{"compound": "intermetallic Nb₄InGa", "space_group": "C2/m", "method": "DFT-PBEsol", "bulk modulus [GPa]": 162}